SnO2 (space group P42/mnm) with 2.08% of the Sn atoms replaced by Zr (5.7×10²⁰ cm⁻³), neutral dopants arranged periodically, fixed undoped r2SCAN cell, without spin-orbit interaction by LAK on r²SCAN geometries (remark: not checked against measurements) -> mean energy of the second-lowest Zr d level in the conduction band (above the valence band edge) 5.62 eV, bottom of the second-lowest Zr d level in the conduction band (above the valence band edge) 5.31 eV, top of the second-lowest Zr d level in the conduction band (above the valence band edge) 5.81 eV, filling of the second-lowest Zr d level in the conduction band 0.0 %, share on Zr of the second-lowest Zr d level in the conduction band 56 %
crystalline InGaZnO4 (R3m) at a substitutional Zr doping level of 3.1×10²¹/cm³ (Zn-site fraction 25%), layered Ga/Zn ordering, periodically repeated neutral impurities, r2SCAN lattice of the pure host crystal, spin-orbit coupling not included by TASK on r²SCAN geometries (remark: not checked against measurements; the valence band edge is ill-defined) -> mean energy of the second-lowest Zr d level in the conduction band (above the valence band edge) 5.39 eV, bottom of the second-lowest Zr d level in the conduction band (above the valence band edge) 5.18 eV, top of the second-lowest Zr d level in the conduction band (above the valence band edge) 5.75 eV, filling of the second-lowest Zr d level in the conduction band 0.0 %, share on Zr of the second-lowest Zr d level in the conduction band 69 %
SnO2 (P42/mnm) with a substitutional zirconium concentration of 1.1×10²¹ cm⁻³ (4.17% of the tin positions), neutral dopants arranged periodically, fixed undoped r2SCAN cell, without spin-orbit interaction by LAK on r²SCAN geometries (remark: not checked against measurements) -> mean energy of the second-lowest Zr d level in the conduction band (above the valence band edge) 5.59 eV, bottom of the second-lowest Zr d level in the conduction band (above the valence band edge) 4.95 eV, top of the second-lowest Zr d level in the conduction band (above the valence band edge) 5.90 eV, filling of the second-lowest Zr d level in the conduction band 0.0 %, share on Zr of the second-lowest Zr d level in the conduction band 59 %